[BEEF-vdW] Hf2Ta2InGa [P2/m], 1 + 1 superlattice (remark: doubtful: it includes the strain energy of another functional's geometry): ΔEf = -0.05 eV per atom
[SevenNet-l3i5 (machine-learned potential)] Sn2Pd5Ag5 [Pmmm], superlattice with a 1 + 1 repeat: ΔEf = -0.22 eV per atom